DFT results

HSE06 gives MoSc6O12 [No. 148] a calculated band gap of 4.0 eV.